Calculated properties

Calculations on an ordered monolayer of the carboxylic acid C12H24O2 (R-COOH → RCOO* + ½ H2, R = undecyl) on (111) face of bare aluminum (4.84 molecules per nm², 1 per cell) with rev-vdW-DF2 (remark: this kind of calculation missed its lab check; such changes were mostly too negative; a thicker slab binds a little more weakly) yield a coating-induced work function change of -1.69 eV.
Calculations on a surface Si atom (bonded to 3 N, and to O of the adsorbate; 0.1 Å below the adsorbate-free surface's top heavy atom) beside reacted O3 (split into OH (with H from the slab, on Si), O (on Si) and O (on N)) on β-Si3N4(0001) with 6.0 Si-H and 6.0 NH per nm² (coverage 0.67 per nm²) with r2SCAN on r2SCAN+rVV10 geometries (remark: other products may be lower) yield a Bader effective charge of silicon in the ground state of 3.10 e and a net Bader charge of the core-ionized silicon atom, core-hole charge included of 3.08 e.
Calculations on an O atom (bonded to 1 In and 3 Zn at 1.97 to 2.16 Å) (the lower in coupling of 2 such) in amorphous In-Zn oxide (In:Zn = 1:2) (defect-free, quenched sample 4) with HSE06 on r2SCAN geometries (remark: such values missed their lab check; a learned potential made the glass) yield a ¹⁷O quadrupole coupling C_Q (eQV_zz/h) of -2.71 MHz.
With binary-encounter-Bethe (BEB) theory on G0W0 levels//ωB97X-D3(BJ), we obtain for gaseous SiMe2(NEtMe) (name: (ethylmethylamido)dimethylsilicon) (remark: not checked against measurements) a σ_ion (total, electron impact, 50 eV) of 21.0 Å², a σ_ion (total, electron impact, 70 eV) of 21.8 Å², a σ_ion (total, electron impact, 100 eV) of 20.9 Å², a σ_ion (total, electron impact, 200 eV) of 16.2 Å², a σ_ion (total, electron impact, 500 eV) of 9.35 Å² and a σ_ion (total, electron impact, 1000 eV) of 5.62 Å².
With rev-vdW-DF2, we obtain for the band of the bend of OH bonded to Al and In (the higher in wavenumber of 2 such; one mode per cell) at the reacting site after the step O-H* + AlMe3 → O-AlMe2* + CH4 on amorphous InGaZnO4 with 6.9 OH/nm² (1.2 nm² cell) (remark: not checked against measurements; one small patch, and a learned potential made the glass; the product may have lower forms) an IR intensity per cell with the field normal to the surface of 59 km/mol.
With RPBE//rev-vdW-DF2, we obtain for MoO2F2* → MoOF2* + O* on Mo(110) precovered with 10.7 NH/nm² (1.12 nm² cell) (remark: the layer rearranges into a higher form than its reference, and a lower one may exist; the barrier may be too high, as the path starts above the reactants' lowest state; the saddle has no imaginary mode on a rigid slab; the saddle is mainly another motion than the bond's breaking) an intrinsic activation energy of the surface step, from the adsorbed reactant of 0.68 eV.
Calculations on the Rh(100) surface reaction RhO(hfac)* → Rh(hfac)* + O* (hfac: hexafluoroacetylacetonate) with harmonic transition-state theory on r2SCAN+rVV10//rev-vdW-DF2 (remark: the same calculation in rev-vdW-DF2 missed its lab check on barriers) yield a 200 °C forward rate constant, log10(k/s⁻¹) of 7.5, a 300 °C forward rate constant, log10(k/s⁻¹) of 8.5 and a 400 °C forward rate constant, log10(k/s⁻¹) of 9.2.
With r2SCAN, we obtain for Sc on Mg's site next to a vacancy of O in MgO (Fm-3m) (in its lowest form at each charge) (remark: the pair may not be bound; the supercell may bias an open shell's anisotropy; not checked against measurements) a (dE_f/dε_∥)_min over orientations, (001) biaxial strain, tension positive, q = +2, EF = E_VBM of -133 meV/%, a maximum dE_f/dε over defect orientations for biaxial tensile strain in the (001) plane, q = +2, EF at the VBM of -122 meV/%, a strain sensitivity of the defect formation energy under [110] uniaxial tensile stress, signed minimum over orientations (q = +2, Fermi level at VBM) of -63 meV/% and an upper limit over orientations of the formation energy vs. tensile strain slope, uniaxial stress along [110], charge +2, Fermi energy at the valence band edge of -58 meV/%.
With B3LYP-D4/C-PCM, we obtain for the second intermediate in the aqueous cleavage of the Ge-Si bond of Ge(OH)2-Si on an edge of a ten-atom cage cut from silicon and capped with H, as on a (100) face, with Si elsewhere (a cluster model of SiGe) by OH⁻ (3 further explicit waters, etchant at 1 mol/L, associative path; at this point: with the bond broken and a new group on the center) a Ge–Si(leaving group) distance of 4.311 Å.
Calculations on interstitial O at the coincidence interface of IrAl(110) with Ta-terminated WC-type TaN(0001) (one solute atom per 1.14 nm², matched at 9:16 surface cells, rotated by 5.9°, TaN strained by -0.4% and -4.2%) with PBEsol (remark: the same calculation in r2SCAN missed its lab check; an idealized interface, with no sites tried inside the TaN; the conductor would break within itself first) yield a solute-induced change in the work of separation per solute atom in the Rice-Wang model, solute on the IrAl side after fracture (negative = embrittling) of -0.10 eV.
With B2GP-PLYP-D3(BJ)//ωB97X-D3(BJ), we obtain for the gas-phase dissociative ionization e⁻ + SnF(hmds) → Sn(hmds)⁺ + F + 2 e⁻ (hmds: bis(trimethylsilyl)amido) (remark: not checked against measurements) a thermodynamic energy threshold E_thr at 0 K of 10.89 eV.
With r2SCAN+rVV10, we obtain for a free-standing (110) film of 6 cation layers cut from rutile (P42/mnm) GeO2 (2×1 cell, bare, doped with 2 N for O and 1 O vacancy per 36 Å² cell, dopants in the middle layers) (remark: not checked against measurements) a mean cation coordination number of N of 3, a mean N–ligand bond length of 1.790 Å, an average q_Bader(N) of -1.58 e, a smallest nitrogen–nitrogen spacing of 3.54 Å, a smallest separation between nitrogen and a vacant oxygen site of 2.15 Å and an average change in bond vectors far from the dopants of 0.01 Å.
Calculations on gallium substituting for silicon adjacent to chlorine substituting for carbon in 4H-SiC (P6_3mc, #186) (4H polytype, charge 0, on the Si site with 4 C at 1.89 to 1.90 Å and the C site with 4 Si at 1.88 to 1.90 Å) with r2SCAN yield a C Bader charge averaged over 2 atoms located 4.0 Å from the center of the defect of -2.79 e and a q_Bader(C) for one atom 4.1 Å from the defect center of -2.84 e.
Calculations on an O atom (bonded to 2 In, 1 Ga and 1 Zn; 2.98 Å from the defect) at an O vacancy holding one H (charge -1; as H on metal; the missing O was bonded to 2 In, 1 Ga and 1 Zn; nearest metals In at 2.1 Å, Zn at 2.1 Å, Ga at 2.3 Å, In at 2.9 Å and Ga at 3.4 Å) in amorphous phase of In-Ga-Zn-O with 2:3:1 cation stoichiometry with r2SCAN (remark: not checked against measurements; a learned potential made the glass; it may ionize in a larger cell; metals trap two of the electrons, and in HSE06 such forms are almost never as stable as charge +1; without the cell's charged background, about 0.2 eV higher per unit of positive charge; with the core hole its sign may differ) yield a ΔEB(O 1s, initial state) with respect to the pristine-film O average of -0.09 eV and an O 1s BE shift (initial state only, same atom, defective minus pristine) of -0.28 eV.
Calculations on an O atom (bonded to 3 In and 1 Ga; 3.85 Å from the defect) at an O vacancy holding two H (charge +2; as one H on metal and a hydroxyl; the missing O was bonded to 4 In; nearest metals In at 2.1 Å, In at 2.2 Å, In at 2.5 Å, In at 2.6 Å and Ga at 3.6 Å) in amorphous In-Ga oxide (In:Ga = 2:1) with r2SCAN (remark: such values missed their lab check; a learned potential made the glass) yield a ¹⁷O quadrupole coupling C_Q (eQV_zz/h) of -3.07 MHz and a ηQ of 0.85.
Calculations on interstitial Au in amorphous Al2O3 (charge +2, Fermi level at mid-gap, mean over cells' lowest sites) with PBEsol on r2SCAN geometries (remark: not checked against measurements; a learned potential made the glass) yield a solution energy with respect to elemental bulk Au of 4.30 eV and a solution energy relative to an isolated Au atom of 0.57 eV.
Calculations on a free pair of neutral technetium and rhenium atoms (lowest electronic state found, positive if the Re end is positive) with scalar-relativistic r2SCAN yield a dipole at 0.35 Å internuclear separation of 2.49 D, a dipole at 0.4 Å internuclear separation of -0.99 D, a dipole at 0.45 Å internuclear separation of -2.97 D, a dipole at 0.5 Å internuclear separation of -0.15 D, a dipole at 0.6 Å internuclear separation of -3.18 D and a dipole at 0.7 Å internuclear separation of 0.62 D.
Calculations on the etch step (*Si)3Si(OH) + HF(g) + HF(g) → (*Si)3SiF + HF(g) + H2O(g) (HF replacing OH, with a second HF as the proton's relay) on Si(111), with one OH on each top Si atom (1.15 nm² cell) with HSE06-D3(BJ)//r2SCAN+rVV10 with a CCSD(T) cluster correction (remark: not checked against measurements) yield a co-adsorption energy of the two reactant molecules (negative if bound) of -1.43 eV, a ΔE (separated reactants → separated products) of -0.29 eV, a reaction energy from separated reactants to adsorbed products of -1.47 eV and an energy required to desorb both gaseous products of 1.18 eV.
Calculations on niobium substituting for indium in cubic AlIn3As4 (P-43m, #215) (an ordered alloy) with r2SCAN+rVV10 with HSE06 band edges (remark: such peaks were too low in GaN) yield an Eem (radiative h⁺ capture, initial charge 0) of 0.49 eV.
With dielectric-dependent range-separated hybrid r2SCAN, we obtain for carbon occupying one sulfur site in a single layer of 2H-WS2 in vacuum with both in-plane lattice constants reduced by 2% (remark: such values missed their lab check) an acceptor ionization energy (0/-1) of 1.56 eV, a (0/-1) level's depth below the conduction band minimum of 1.56 eV, a position of the 0/-1 defect transition level relative to E_vac of -4.80 eV, a (-1/-2) level relative to the valence band maximum of 3.19 eV, a (-1/-2) level's depth below the conduction band minimum of -0.06 eV and a position of the -1/-2 defect transition level relative to E_vac of -3.17 eV.
Calculations on magnesium substituting for iridium in cubic AlIr (Pm-3m, #221) with r2SCAN (remark: not checked against measurements; the ideal crystal is unstable in this method) yield a Mg impurity formation energy, referenced to bulk Mg and bulk Ir of 1.94 eV.
With HSE06 on r2SCAN geometries, we obtain for a Ga atom (bonded to 5 O at 1.88 to 2.03 Å) in amorphous In-Ga-O with In:Ga = 1:2 (defect-free, quenched sample 5) (remark: such values missed their lab check; a learned potential made the glass) a NQCC C_Q for Ga-71 of -14.9 MHz.
With RPBE on rescaled r2SCAN geometries, we obtain for a freestanding (101) thin film (t = 1.32 nm) of tetragonal Pt2Si (I4/mmm, #139) (12 atomic layers, both faces Pt-terminated and cut 0.82 Å above the next Si layer, 300 K, current along [010]) (remark: not checked against measurements) a ballistic conductance per unit width G/W of 7.14 G₀/nm, a G_ballistic/A of 0.415 ×10¹⁵ S/m², a ballistic conductance per unit area relative to bulk of 0.850 and a conductivity normalised by its bulk value at the same constant τ of 0.620.
Calculations on the reaction Al(acac)(CH3)* → Al(CH3)* + acac* on Al/Cu-terminated η2-CuAl(001) (axes b < c < a) (acac: acetylacetonate) with harmonic transition-state theory on optB88-vdW//rev-vdW-DF2 (remark: the same calculation in rev-vdW-DF2 missed its lab check on barriers) yield a 200 °C forward rate constant, log10(k/s⁻¹) of -3.7, a 300 °C forward rate constant, log10(k/s⁻¹) of -0.4, a 400 °C forward rate constant, log10(k/s⁻¹) of 2.0 and a log10 kb (s⁻¹ per site, unit coverages) at 300 °C of 8.1.